When a-Ge36As29Te35 is calculated with r2SCAN (remark: a learned potential made the glass), the low-frequency dielectric constant is 23.6.
We ran r2SCAN with HSE06's shift on amorphous 35.1Ta2O5–64.9ZrO2 (mol%) (remark: a learned potential made the glass) and found that its theoretical optical band gap (Tauc) is 4.78 eV and its refractive index at a wavelength of 633 nm is 2.157.
When a-Sb44As22Te34 is calculated with r2SCAN with HSE06's shift (remark: a learned potential made the glass; this method failed a lab check: Tauc gap, between like materials), the theoretical optical band gap (Tauc) is 0.415 eV.
We ran r2SCAN on amorphous 76.5HfO2–17.3La2O3–6.2Al2O3 (mol%) (remark: a learned potential made the glass) and found that its low-frequency dielectric constant is 20.7.
We ran r2SCAN on amorphous 29.9Ta2O5–57.1HfO2–13ZrO2 (mol%) (remark: a learned potential made the glass) and found that its low-frequency dielectric constant is 20.0.
We ran r2SCAN on amorphous 53.8In2O3–46.2MgO (mol%) (remark: a learned potential made the glass) and found that its low-frequency dielectric constant is 14.3.
We ran r2SCAN with HSE06's shift on amorphous Al68Hf19Ti13 oxide (remark: a learned potential made the glass) and found that its theoretical optical band gap (Tauc) is 4.38 eV and its refractive index at a wavelength of 633 nm is 1.880.
We ran r2SCAN on a-As46Si21Se33 (remark: a learned potential made the glass) and found that its low-frequency dielectric constant is 9.06.
When amorphous 77.3TiO2–22.7Nb2O5 (mol%) is calculated with r2SCAN+rVV10 (remark: a learned potential made the glass), the volumetric mass density is 4.217 g/cc, the Young modulus is 98.1 GPa, the average coordination number of the cations is 5.70, the average bond distance is 1.957 Å and the ΔEf is -3.10 eV per atom.
When amorphous 54.2SnO2–13Al2O3–22.6SiO2–10.2ZnO (mol%) is calculated with r2SCAN with HSE06's shift (remark: a learned potential made the glass), the refractive index at a wavelength of 633 nm is 1.863.
When amorphous 58.7In2O3–15.9GeO2–14.3SiO2–11.1ZrO2 (mol%) is calculated with r2SCAN+rVV10 (remark: a learned potential made the glass), the volumetric mass density is 6.181 g/cc, the Young modulus is 102 GPa, the average coordination number of the cations is 5.49, the average bond distance is 2.096 Å and the ΔEf is -2.04 eV per atom.
We ran r2SCAN with HSE06's shift on a-Ge38Ga29Se33 (remark: a learned potential made the glass) and found that its refractive index at a wavelength of 1550 nm is 3.670.
We ran r2SCAN+D3 on a-As20Se48S32 (remark: a learned potential made the glass) and found that its formation energy E_f is 0.0333 eV per atom.
When amorphous 61.7In2O3–15Al2O3–10.3Ga2O3–13.1SnO2 (mol%) is calculated with r2SCAN with HSE06's shift (remark: a learned potential made the glass), the refractive index at a wavelength of 633 nm is 2.026.
We ran r2SCAN with HSE06's shift on amorphous 45SnO2–19.4Al2O3–18.6In2O3–17.1Ga2O3 (mol%) (remark: a learned potential made the glass) and found that its theoretical optical band gap (Tauc) is 2.77 eV and its refractive index at a wavelength of 633 nm is 1.969.
When a-As33Ge27Te40 is calculated with r2SCAN (remark: a learned potential made the glass), the low-frequency dielectric constant is 21.2.